When RbSn2Sb3O12 [R-3] is calculated with MS2, the computed band gap is 2.16 eV.

When monoclinic NaInI2O6 [Pc] (+0.75% (001) biaxial strain) is calculated with GGA-PBEsol, the hole mass (harmonic mean over directions) is 1.428 m_e, the energy relative to the unstrained cell is 0.351 meV/atom and the mean in-plane stress, positive in tension is 0.483 GPa.